Simulation summary

With r²SCAN+rVV10, we obtain for amorphous aluminum zinc phosphorus oxide (Al$_{0.6}$Zn$_{0.27}$P$_{0.13}$O$_{1.495}$) (remark: a learned potential made the glass) a density of 3.45 g/cm^3.

With r²SCAN+rVV10, we obtain for a-S-As-Te-Ge (30 at.% As, 26 at.% Te and 12 at.% Ge, balance S) (remark: a learned potential made the glass) a density of 4.24 g/cm^3.

With a learned potential, we obtain for amorphous Si93Ti7 oxynitride with 28% N a density of 2.559 g/cm^3, a total atomic number density of 75.035 atoms/nm³ and a ⟨CN_cation⟩ of 4.030.

With r²SCAN+rVV10, we obtain for a-S-As-Ge (26 at.% As and 14 at.% Ge, balance S) (remark: a learned potential made the glass) a density of 2.97 g/cm^3.

With r²SCAN+rVV10, we obtain for a-Hf$_{21.4}$Zr$_{14.8}$O$_{46.6}$N$_{17.2}$ (remark: a learned potential made the glass) a density of 8.068 g/cm^3, a Young's modulus of 154.367 GPa, a ⟨CN_cation⟩ of 6.194, an average nearest-neighbor bond length of 2.137 Å and a formation energy of -3.105 eV per atom.

Calculations on amorphous tantalum hafnium aluminum oxide (Ta$_{0.55}$Hf$_{0.27}$Al$_{0.18}$O$_{2.185}$) with r²SCAN+rVV10 (remark: a learned potential made the glass) yield a density of 7.58 g/cm^3.

Calculations on amorphous silicon potassium sodium oxide (Si$_{0.54}$K$_{0.3}$Na$_{0.16}$O$_{1.31}$) with r²SCAN+rVV10 (remark: a learned potential made the glass; the cells have voids) yield a density of 2.38 g/cm^3.

With r²SCAN+rVV10, we obtain for a-Se-As-Ge-S (28 at.% As, 8 at.% Ge and 5 at.% S, balance Se) (remark: a learned potential made the glass) a density of 4.239 g/cm^3, a Young's modulus of 14.321 GPa, an average coordination number Z of 2.437, an average nearest-neighbor bond length of 2.398 Å and a formation energy of -0.081 eV per atom.

With r²SCAN+rVV10, we obtain for amorphous Ta89Al6Zr5 oxide (remark: a learned potential made the glass) a density of 7.41 g/cm^3.

With r²SCAN+rVV10, we obtain for amorphous Ta43Al23Zr18Hf16 oxide (remark: a learned potential made the glass) a density of 6.81 g/cm^3.

Calculations on a-Se-As-Ge-S (22 at.% As, 21 at.% Ge and 6 at.% S, balance Se) with r²SCAN+rVV10 (remark: a learned potential made the glass) yield a density of 4.24 g/cm^3.

Calculations on a-Sb-Ge-Te-Se (23 at.% Ge, 23 at.% Te and 15 at.% Se, balance Sb) with r²SCAN+rVV10 (remark: a learned potential made the glass) yield a density of 5.596 g/cm^3, a Young's modulus of 27.863 GPa, an average coordination number Z of 2.987, an average nearest-neighbor bond length of 2.727 Å and a formation energy of 0.025 eV per atom.

With a learned potential, we obtain for a-Se-Si-Ga (17 at.% Si and 8 at.% Ga, balance Se) a density of 3.660 g/cm^3, a total atomic number density of 31.681 atoms/nm³ and a MCN of 2.527.

With r²SCAN+rVV10, we obtain for amorphous Hf61Al25Zr9Sc5 oxide (remark: a learned potential made the glass) a density of 7.705 g/cm^3, a Young's modulus of 147.783 GPa, a ⟨CN_cation⟩ of 6.043, an average nearest-neighbor bond length of 2.056 Å and a formation energy of -3.607 eV per atom.

With r²SCAN+rVV10, we obtain for amorphous Hf83Si11Y6 oxide (remark: a learned potential made the glass) a density of 8.455 g/cm^3, a Young's modulus of 141.638 GPa, a ⟨CN_cation⟩ of 6.109, an average nearest-neighbor bond length of 2.086 Å and a formation energy of -3.648 eV per atom.

With r²SCAN+rVV10, we obtain for a-S-Ge-Sb (35 at.% Ge and 15 at.% Sb, balance S) (remark: a learned potential made the glass) a density of 3.84 g/cm^3.